Calculated properties

| crystal | space group | method | result |
|---|---|---|---|
| Hf2ZrCo3 | Cmmm | r2SCAN meta-GGA | mean Bader atomic volume of hafnium 14.3 Å^3; mean Bader atomic volume of zirconium 14.1 Å^3; mean Bader atomic volume of cobalt 18.0 Å^3 |
| MnPdZn2 | Fm-3m | r2SCAN+SOC | net spin magnetization 0.81 T |